First-principles data

HISS run on tetragonal YPd₅Al₄ (P4/mmm, No. 123), +1.5% uniaxial strain along [100], other dimensions held finished: computed bandgap energy = 0.0 eV